{"formula": "orthorhombic Fe2LaNSi", "sg": "Cmcm, No. 63", "xc": "DFT-r2SCAN", "nearest-neighbour Fe–N distance [angstrom]": 1.90, "nearest-neighbour Fe–Si distance [angstrom]": 2.45, "nearest-neighbour La–N distance [angstrom]": 2.64}
{"formula": "orthorhombic CuMgP", "sg": "Pnma, No. 62", "xc": "DFT-r2SCAN", "pressure derivative of the band gap [meV/GPa]": -4.4, "calculated hydrostatic deformation potential of the gap (dE_g/dlnV) [eV]": 0.44, "calculated direct-gap volume deformation potential a_V [eV]": -0.42, "incompressibility K [GPa]": 101}
{"formula": "tetragonal InIrRhZr", "sg": "I-4m2, No. 119", "xc": "DFT-r2SCAN", "Zr 4d partial density of states at the Fermi level per eV per Zr atom": 0.28, "Rh 4d partial density of states at the Fermi level per eV per Rh atom": 0.24, "Ir 5d partial density of states at the Fermi level per eV per Ir atom": 0.19, "In 5s partial density of states at the Fermi level per eV per In atom": 0.019, "In 5p partial density of states at the Fermi level per eV per In atom": 0.17}
{"formula": "CrSbS4", "sg": "C2/m", "xc": "r2SCAN+rVV10", "C44 [GPa]": 61.2, "C55 [GPa]": 15.2, "C66 [GPa]": 8.9, "C15 [GPa]": -1.1, "C25 [GPa]": -1.0, "C35 [GPa]": -23.5}
{"formula": "orthorhombic GeIrTi", "sg": "Ima2, No. 46", "xc": "DFT-r2SCAN", "average QTAIM charge of Ti [e]": 1.47, "average QTAIM charge of Ir [e]": -1.14, "average QTAIM charge of Ge [e]": -0.33}
{"formula": "tetragonal MnPd3Sn4Sr2", "sg": "P-4m2, No. 115", "xc": "DFT-r2SCAN", "calculated band gap in the presence of spin-orbit coupling [eV]": 0.00}
{"formula": "monoclinic O8P2TiYb", "sg": "C2/m, No. 12", "xc": "r2SCAN+U", "net magnetization [μB per atom]": 0.00}
{"formula": "tetragonal Rh4Sb3SnSr2", "sg": "P-4m2, No. 115", "xc": "DFT-r2SCAN", "saturation magnetization [T]": 0.030, "spin polarization P at the Fermi energy [%]": 6}
{"formula": "NdOs2 Laves phase", "xc": "DFT-r2SCAN", "plasma energy ħω_p [eV]": 3.86, "root-mean-square Fermi velocity [×10⁵ m/s]": 3.26, "interconnect figure of merit ρλ [×10⁻¹⁶ Ω m²]": 11.6, "ħω_p,min [eV]": 3.84, "largest principal value of ω_p [eV]": 3.90, "ρλ product along the best axis [×10⁻¹⁶ Ω m²]": 10.8}
{"formula": "rhombohedral CrO12P3TiZn", "sg": "R3c, No. 161", "xc": "DFT-HSE06", "calculated minimum direct energy gap [eV]": 3.83}
{"formula": "C7H5N3O", "sg": "P21/c", "xc": "r2SCAN+rVV10", "ΔE_f [eV atom⁻¹]": 0.06}
{"formula": "monoclinic O5Ta2", "sg": "C2, No. 5", "xc": "r2SCAN + SOC", "spin-splitting energy ΔE (VB) [meV]": 0.00, "SOC-induced conduction-band spin splitting [meV]": 7, "spin-splitting strength α in the conduction band [eV Å]": 0.19}
{"formula": "orthorhombic CaCu4O8Sr2", "sg": "Cmmm, No. 65", "xc": "DFT-r2SCAN", "unscreened plasma energy of the conduction electrons [eV]": 3.32, "minimum unscreened ħω_p over polarizations [eV]": 0.65, "energy of the lowest-lying plasmon [eV]": 3.63, "transparency bandwidth above the plasmon resonance [eV]": 0.35, "solar energy absorption of an opaque layer [%]": 59, "daylight transmittance of a 10 nm film [%]": 60}
{"formula": "BaCaV2O7", "sg": "Pnma", "xc": "DFT-HSE06", "calculated minimum direct energy gap [eV]": 4.86, "calculated band gap in the presence of spin-orbit coupling [eV]": 4.85}
{"formula": "LiCeSnCl6", "sg": "P-31c", "xc": "DFT-HSE06", "largest unsigned sphere-projected magnetic moment among cerium sites [Bohr magnetons]": 0.98}
{"formula": "monoclinic AuO6RhSr2", "sg": "C2/m, No. 12", "xc": "DFT-r2SCAN", "mean atomic volume [Å³ per atom]": 13.8}